## monoclinic Cs₂Ga₂SeTe₃ in C2
DFT-r2SCAN results
calculated bandgap energy: 1.8 eV

## InP
DD-RSH-CAM results
calculated bandgap energy: 1.2 eV
experimental value: band gap = 1.34 eV (298 K)